Calculations on an O atom (bonded to 2 In and 1 Ga; to 2 In, 1 Ga and 1 Zn without the defect; 2.77 Å from the defect) at interstitial H (charge +1; as a hydroxyl; nearest metals Ga at 2.5 Å, In at 2.6 Å, In at 2.7 Å, In at 2.9 Å and Ga at 2.9 Å) in am-InGaZnO4 with r2SCAN (remark: not checked against measurements; a learned potential made the glass; includes a lasting rearrangement of the glass; without the cell's charged background, about 0.2 eV higher per unit of positive charge; with the core hole its sign may differ) yield an initial-state O 1s binding-energy shift (relative to its element's mean in the defect-free film) of -0.11 eV and an initial-state O 1s binding-energy shift (relative to the same atom without the defect) of -0.08 eV.